We ran r2SCAN+SOC on a neutral Zn monovacancy (site 3 of 3) in Ge1 Ir6 Zn5 in Cmmm (36-atom cell, μi = μi(pure element)) (remark: doubtful: it includes the strain energy of another functional's geometry) and found that its formation enthalpy is 2.5 eV.

When a neutral Ti monovacancy (site 4 of 5) in C4 Ti5 V3 in Cm (36-atom cell, μi = μi(pure element)) is calculated with HSE06 (remark: doubtful: it includes the strain energy of another functional's geometry), the formation enthalpy is 4.8 eV.

We ran PET-OMat-S (machine-learned potential) on a neutral H interstitial in As3 P1 S3 Y8 in R3̄m (30-atom cell, μi = μi(pure element)) and found that its formation enthalpy is -0.5 eV.

We ran PBEsol on a neutral Co monovacancy (site 1 of 4) in Co4 Ir2 Ta1 Ti1 in Pmm2 (32-atom cell, μi = μi(pure element)) and found that its formation enthalpy is 2.5 eV.

When a neutral Ni monovacancy (next to 4 Co, 2 Cu and 6 Ni) in Co5 Cu2 Ni3 in Pm (40-atom cell, μi = μi(pure element)) is calculated with PBEsol (remark: doubtful: it relaxed to a cell whose proportions differ from the given one's by over 8%), the formation enthalpy is 1.8 eV.

We ran PBEsol on neutral antisite Al on the Zn sublattice in Al1 Ca4 Zn1 in P4/mmm (24-atom cell, μi = μi(pure element)) (remark: doubtful) and found that its formation enthalpy is 0.1 eV.

We ran MACE-MPA-0 (machine-learned potential) on a neutral H interstitial in Al1 Pt5 in P6̄2m (supercell size: 36 atoms, chemical potential limit: Al-rich) and found that its formation enthalpy is 0.5 eV.

We ran PBEsol on a neutral Sr monovacancy (site 1 of 2) in Hf1 Nb2 O9 Sr3 in P4/mmm (30-atom cell, μi = μi(pure element)) and found that its formation enthalpy is 2.5 eV.